Computed values

When monoclinic Cd2Al3GaS8 (No. 5) (+3% biaxial strain in the (010) plane) is calculated with DFT (r2SCAN) (remark: doubtful), the hole effective mass (harmonic mean over directions) is 0.984 m_e.
We ran DFT (r2SCAN) on monoclinic MgZnGe2O6 (No. 8) (remark: doubtful) and found that its hole effective mass (harmonic mean over directions) is 1.927 m_e.
We ran DFT (PBE) on rhombohedral ScIn2GaO6 (No. 146) (remark: doubtful) and found that its hole effective mass (harmonic mean over directions) is 1.740 m_e.
When MgPb2S3 (Pmn21) is calculated with DFT-LDA (remark: doubtful), the hole effective mass (harmonic mean over directions) is 0.373 m_e.
We ran DFT (PBEsol) on hexagonal Sc2GaAlO6 (No. 187) and found that its hole effective mass (harmonic mean over directions) is 1.135 m_e, its polycrystalline shear modulus in the Voigt-Reuss-Hill approximation is 91.94 GPa, its Young's modulus E in the Hill approximation is 238.7 GPa, its C11 is 308.8 GPa and its C12 is 153.7 GPa.
When orthorhombic ordered Zr0.75Hf0.25O2 (No. 25) (+3% uniaxial strain along [001], other dimensions held) is calculated with DFT (r2SCAN) (remark: doubtful), the hole effective mass (harmonic mean over directions) is 1.327 m_e.
When tetragonal zircon BiVO4 (+2.4% uniaxial strain along [110]) is calculated with WC, the hole effective mass (harmonic mean over directions) is 0.874 m_e.
When a freestanding sheet of MgSnS2 (+2% uniaxial strain along a shortest lattice vector) is calculated with DFT (PBE) (remark: doubtful), the hole effective mass (harmonic mean over directions) is 1.434 m_e.
We ran GFN1-xTB (tight binding) on rhombohedral ordered Ge0.2Si0.8 (No. 160) (+3% uniaxial strain along [0001], other dimensions held) and found that its hole effective mass (harmonic mean over directions) is 0.276 m_e, its strain-induced change in total energy is 9.188 meV/atom and its σ (uniaxial, tension positive) is 4.228 GPa.
We ran DFT (PBE) on rhombohedral Fe3AlO6 (No. 146) and found that its hole effective mass (harmonic mean over directions) is 1.342 m_e and its maximum local spin moment is 3.773 μ_B.
When 6H-SiC (P63mc) (-1% biaxial strain in the (0001) plane) is calculated with DFT (PBEsol), the hole effective mass (harmonic mean over directions) is 0.730 m_e, the strain-induced change in total energy is 3.995 meV/atom and the avg. in-plane stress (+ = tension) is -6.215 GPa. Experimentally, unstrained SiC (6H, P63mc) has a hole mass of 1 m_e (single overall value).
We ran DFT (PBEsol) on a freestanding sheet of TiBr2 (+1.2% uniaxial strain along a shortest lattice vector) (remark: doubtful: the gap is so narrow that the bands may be inverted) and found that its hole effective mass (harmonic mean over directions) is 1.611 m_e.
When orthorhombic SnSi2N4 (No. 74) is calculated with GFN1-xTB (tight binding), the hole effective mass (harmonic mean over directions) is 0.807 m_e, the polycrystalline shear modulus in the Voigt-Reuss-Hill approximation is 159.5 GPa, the Young's modulus E in the Hill approximation is 383.7 GPa, the Poisson's ratio ν_H in the Hill approximation is 0.203 and the Vickers hardness (empirical model) is 24.09 GPa.
We ran mBJ on tetragonal ordered ZnS0.8Se0.2 (No. 119) (-1.2% biaxial strain in the (001) plane) and found that its hole effective mass (harmonic mean over directions) is 0.584 m_e.
When α-cristobalite SiO2 (P41212) (+2% biaxial strain in the (110) plane) is calculated with DFT-LDA, the hole effective mass (harmonic mean over directions) is 1.785 m_e.
We ran DFT (r2SCAN) on monoclinic KInP2S7 (No. 5) (remark: doubtful) and found that its hole effective mass (harmonic mean over directions) is 1.243 m_e.
When cubic KTaO3 (+1.6% biaxial strain in the (111) plane) is calculated with revPBE (remark: doubtful), the hole effective mass (harmonic mean over directions) is 1.512 m_e.
We ran DFT (PBE) on monoclinic InYAl4N6 (No. 8) (remark: doubtful) and found that its hole effective mass (harmonic mean over directions) is 1.714 m_e.
We ran DFT-LDA on tetragonal BaPbSn2O6 (No. 107) (remark: doubtful) and found that its hole effective mass (harmonic mean over directions) is 1.193 m_e.
When calcite CaCO3 (R-3c) is calculated with r²SCAN+D4, the hole effective mass (harmonic mean over directions) is 2.643 m_e.
We ran DFT (PBEsol) on Y2GeSiO7 (Cm) (+1% uniaxial strain along [001]) (remark: doubtful) and found that its hole effective mass (harmonic mean over directions) is 3.073 m_e.
We ran LAK on CsPbI3 (P4/mbm) (on the lattice of CsSnI3) and found that its hole effective mass (harmonic mean over directions) is 0.217 m_e.
We ran DFT (r2SCAN) on cubic K2SbNbO6 (No. 225) (remark: doubtful) and found that its hole effective mass (harmonic mean over directions) is 1.388 m_e.
When cubic ordered AlAs0.75P0.25 (No. 215) is calculated with DFT (PBEsol), the hole effective mass (harmonic mean over directions) is 0.256 m_e, the polycrystalline shear modulus in the Voigt-Reuss-Hill approximation is 40.82 GPa, the Young's modulus E in the Hill approximation is 103.8 GPa, the C11 is 112.7 GPa and the C12 is 57.36 GPa.